We ran r2SCAN+rVV10 on amorphous Hf₁₉.₃Si₁₄O₆₆.₇ (remark: a learned potential made the glass) and found that its optical relative permittivity ε_opt is 3.39 and its ε_static is 11.7. When amorphous Si68Al19Zr13 oxide is calculated with r2SCAN+rVV10 (remark: a learned potential made the glass; the cells have voids), the harmonic heat capacity at 100 K is 0.246 J/g·K, the harmonic heat capacity at 150 K is 0.385 J/g·K, the harmonic heat capacity at 200 K is 0.500 J/g·K, the harmonic heat capacity at 250 K is 0.596 J/g·K, the harmonic heat capacity at 300 K is 0.675 J/g·K and the harmonic heat capacity at 400 K is 0.793 J/g·K. We ran r2SCAN on interstitial K in amorphous HfSiO4 (mean over sites, Fermi level at the valence band's top, against bcc K) (remark: the same calculation in HSE06 failed its lab check; a learned potential made the glass) and found that its defect formation energy (q = +1) is -5.25 eV and its defect formation energy (q = 0) is -1.01 eV. When amorphous Al₂₈.₆Zr₇.₆Ti₁.₉O₆₁.₉ is calculated with r2SCAN+rVV10 (remark: a learned potential made the glass; this method failed its lab check; its conductivities tend to be low), the Allen–Feldman κ at 600 K is 1.54 W/m-K. When Sc on the Al site (Sc_Al) in amorphous AlN (site-averaged) is calculated with HSE06 (remark: this method missed its lab check in oxides; a learned potential made the glass; only 2 of 6 sites gave a value), the vertical level position in the gap measured from EV, charge change -1 to 0 is 2.74 eV and the EC − Et, vertical transition -1 → 0 is 0.93 eV. We ran HSE06 on interstitial Fe in amorphous TiO2 (remark: this method failed its lab check; a learned potential made the glass) and found that its site-to-site spread (1σ) of the (+4/+3) transition level above the valence band maximum is 0.25 eV and its site-to-site spread (1σ) of the (+3/+2) transition level above the valence band maximum is 0.25 eV. When amorphous Si₂₃.₅Y₁₅Al₂O₃₃.₃N₂₆.₂ is calculated with r2SCAN+rVV10 (remark: a learned potential made the glass; this method failed its lab check; its conductivities tend to be low), the Allen–Feldman κ at 600 K is 1.03 W/m-K. We ran r2SCAN+rVV10 on amorphous In57Hf24Zn12Ga7 oxide (remark: a learned potential made the glass; this method failed its lab check; its conductivities tend to be low) and found that its Allen-Feldman thermal conductivity at 300 K is 0.813 W/m-K and its thermal diffusivity D at T = 300 K is 0.318 mm²/s.